| Formula | System | Method | Remark | Result |
|---|---|---|---|---|
| amorphous indium zinc oxide with an atomic In:Zn ratio of 1:1 | O atom (bonded to 3 In and 1 Zn; 2.61 Å from the defect) at an O vacancy holding two H (charge 0; as two H on metals; the missing O was bonded to 3 In and 1 Zn; nearest metals Zn at 1.9 Å, In at 2.1 Å, In at 2.2 Å, In at 2.7 Å and Zn at 3.2 Å) | LAK on r2SCAN geometries | such values missed their lab check; a learned potential made the glass | quadrupole coupling C_Q of ¹⁷O 2.50 MHz |
| amorphous In-Ga oxide (In:Ga = 1:2) | O atom (bonded to 2 In and 2 Ga; to 2 In and 1 Ga without the defect; 3.99 Å from the defect) at an O vacancy holding two H (charge +2; as one H on metal and a hydroxyl; the missing O was bonded to 1 In and 2 Ga; nearest metals Ga at 1.8 Å, In at 2.1 Å, Ga at 2.2 Å, In at 3.3 Å and Ga at 3.6 Å) | HSE06 on r2SCAN geometries | such values missed their lab check; a learned potential made the glass; the structure isn't a minimum in HSE06 | quadrupole coupling C_Q of ¹⁷O 3.30 MHz |
| Ti on W's site in amorphous WN | mean over sites | r2SCAN | not checked against measurements; a learned potential made the glass; some hops don't start from their lowest state; sites were chosen for an easy hop of the host's atom | binding energy to a neighbouring W vacancy (positive if they attract) -0.14 eV; barrier to hop into a neighbouring W vacancy 0.55 eV; activation energy of the vacancy hop relative to W's own (barrier difference less binding) -0.53 eV |
| Cl-covered Si(100)-p(2×1) with all dimers doubly occupied (one Cl per dimer Si) | Al atom (in C4H10AlO; bonded to O and C, and to Cl of the surface) of reacted AlMe2(OiPr) (split into C4H10AlClO (with Cl from the slab, with no bond to the surface) and CH3 (on Si)), areal coverage of 0.85 per square nanometer | PBEsol ΔSCF on r2SCAN+rVV10 geometries | not checked against measurements; other products may be lower | core-level Al 2p3/2 binding-energy shift (relative to Al bonded to O and 2 C in gaseous AlMe2(OiPr)) 0.03 eV |
| amorphous InGaZnO_x (In/Ga/Zn molar ratio 1/4/1) | O atom (bonded to 2 In, 1 Ga and 1 Zn; to 1 In, 1 Ga and 1 Zn without the defect; 2.54 Å from the defect) at an O vacancy holding one H (charge -1; as H on metal; the missing O was bonded to 1 In and 2 Ga; nearest metals Ga at 1.5 Å, In at 1.6 Å, Ga at 2.3 Å, Ga at 3.3 Å and Zn at 3.6 Å) | r2SCAN | not checked against measurements; a learned potential made the glass; metals trap two of the electrons, and in HSE06 such forms are almost never as stable as charge +1; without the cell's charged background, about 0.2 eV higher per unit of positive charge; with the core hole its sign may differ | initial-state O 1s binding-energy shift (relative to its element's mean in the defect-free film) -0.12 eV; initial-state O 1s binding-energy shift (relative to the same atom without the defect) 0.04 eV |
| HMe-amd adsorbed on Ni/Si-terminated NiSi(111) | HMe-amd: N,N'-dimethylacetamidine | detailed balance with unit sticking on rev-vdW-DF2 | this method missed its lab check on binding energies | log10 of the desorption rate constant in s⁻¹ (200 °C) -5.5; log10 of the desorption rate constant in s⁻¹ (300 °C) -1.1; log10 of the desorption rate constant in s⁻¹ (400 °C) 2.0 |
| amorphous InGaZnO_x (In/Ga/Zn molar ratio 4/2/3) | O atom (of a hydroxyl; neighbours Ga at 1.89 Å (which has 5 O), Zn at 1.93 Å (4 O); H at 0.995 Å; 0.99 Å from the defect) at interstitial H (charge +1; as a hydroxyl; nearest metals Ga at 2.3 Å, Zn at 2.4 Å, Ga at 2.8 Å, In at 3.1 Å and Zn at 3.2 Å) | r2SCAN | such values missed their lab check; a learned potential made the glass; the sign means little, as η is near 1 | quadrupole coupling C_Q of ¹⁷O -5.02 MHz; field-gradient asymmetry η 0.89 |
| N on O's site in amorphous InGaZnO4 | Fermi level at the conduction band minimum, against ½N2 and ½O2 | HSE06 (relaxed in HSE06) | a learned potential made the glass; not checked against measurements, and a related check on crystals missed | standard deviation over sites of the formation energy (charge +1) 0.41 eV; standard deviation over sites of the formation energy (charge 0) 0.21 eV; standard deviation over sites of the formation energy (charge -1) 0.21 eV |
| a free-standing (110) film of 6 cation layers cut from tetragonal (P42/nmc) ZrO2 | indexed on a 3.6 × 3.6 × 5.2 Å cell, with 1 H2O taken up on each face per 26 Å² cell | r2SCAN+rVV10 | not checked against measurements; it may have no barrier to the lower form; sensitive to the arrangement of H; only metastable; the k-mesh can miss a band edge | electron affinity (from the bulk band edge, face with the higher vacuum level) 2.62 eV; electron affinity (from the bulk band edge, face with the lower vacuum level) 2.53 eV |
| CHCHC(ads) → CCHC(ads) + H(ads) on C54-TiSi2(131) (Si/Ti termination, a < b < c) | - | RPBE//rev-vdW-DF2 | - | activation barrier from the adsorbed reactant 1.03 eV |
| gaseous SbS | name: antimony monosulfide | ωB97X-D3(BJ) | - | Hirshfeld charge on the Sb atom 0.24 e; Hirshfeld charge on the S atom -0.24 e; Hirshfeld spin population on the Sb atom 0.76; Hirshfeld spin population on the S atom 0.24 |
| amorphous HfO2 with 6.7 OH per nm² | surface O atom (bonded to 2 H and Hf; donating 2 H bonds to O; 1.4 Å below the adsorbate-free surface's top heavy atom) beside intact adsorbed CF3COOH, coverage 0.84 per nm² | r2SCAN ΔSCF on r2SCAN+rVV10 geometries | its lab check passed, but had no case like this; one small patch, and a learned potential made the glass; at best metastable, as a reacted form is lower; a bond of the surface opens | core-level O 1s binding energy (from the vacuum level of the adsorbate-free surface, calibrated to one measured line) 537.49 eV; core-level O 1s binding-energy shift (relative to the substrate's own line) 3.14 eV; initial-state part of the O 1s shift (relative to the substrate's own line) 1.64 eV; final-state (screening) part of the O 1s shift (relative to the substrate's own line) 1.50 eV |
| O(2×2)/Ru(0001) surface with hcp-site O at 1/4 ML coverage | Cl atom (bonded to Hf, and to Ru of the surface; one of 2 alike) of intact adsorbed HfCp2Cl2, areal coverage of 0.99 per square nanometer | RPBE ΔSCF on r2SCAN+rVV10 geometries | not checked against measurements | core-level Cl 2p3/2 binding-energy shift (relative to Cl bonded to Hf in gaseous HfCp2Cl2, after adding the adsorbate-free surface's work function) -0.69 eV |
| gas-phase ligand exchange Ti(CH3)2Cp2 + AlH3 → TiH(CH3)Cp2 + AlH2(CH3) | - | PW6B95-D3(BJ)//ωB97X-D3(BJ) | not checked against measurements | reaction enthalpy at 298 K -32.4 kJ/mol |
| interstitial H at the metastable form of the coincidence interface of C54 TiSi2(001) with N-terminated TiN(111) | 1 solute atom/1.38 nm², supercell matching 7:19 surface cells, rotation θ = 4.2°, ε(TiN) = -3.1%, -3.6%, with a < b < c | r2SCAN | not checked against measurements; an idealized interface, with no sites tried inside the TiN; the clean interface may be only metastable; the fracture surfaces are metastable; the host has moments that may be an artifact; the conductor would break within itself first | free-surface segregation energy from an interstitial site in bulk TiSi2 (negative if bound) (solute on the TiN fracture surface) -2.08 eV |
| amorphous InGaZnO_x (In/Ga/Zn molar ratio 2/1/2) | O atom (bonded to 2 Ga and 1 Zn; 3.62 Å from the defect) at interstitial H (charge -1; as a hydroxyl; nearest metals Zn at 2.3 Å, Ga at 2.5 Å, Ga at 2.5 Å, Zn at 2.6 Å and Zn at 2.8 Å) | r2SCAN | such values missed their lab check; a learned potential made the glass; metals trap two of the electrons, and in HSE06 such forms are almost never as stable as charge +1 | quadrupole coupling C_Q of ¹⁷O 5.46 MHz; field-gradient asymmetry η 0.46 |